Computed values

compound & system & method & remark & segregation energy from a substitutional site in bulk Si (negative if bound) (most stable site) [eV] \\
\hline
As substituting for Si at the Σ3 (112)[1-10] symmetric tilt grain boundary in diamond-cubic Si & charge state +1, single solute atom in a 1.45 nm² boundary cell & hybrid DFT (HSE06) & not checked against measurements; no finite-size charge correction & -0.18 \\